Computed values

LaPtSbO6 (P312) | r2SCAN meta-GGA | calculated band gap Eg 2.74 eV